V2GaN [R-3m] was studied in r²SCAN, where its wavelength (dip in reflectance) equals 400 nm and its reflectance (dip in reflectance) equals 45 %. Within r²SCAN, TaCu2Zn3 [P4/mmm] is found to have a wavelength (dip in reflectance) of 400 nm and a reflectance (dip in reflectance) of 45 %. Within r²SCAN, Ta2Co2Rh [P4/mbm] is found to have a wavelength (dip in reflectance) of 510 nm and a reflectance (dip in reflectance) of 49 %. Ca2Sc4As3O2 [I4/mmm] was studied in r²SCAN, where its wavelength (dip in reflectance) equals 600 nm and its reflectance (dip in reflectance) equals 18 %.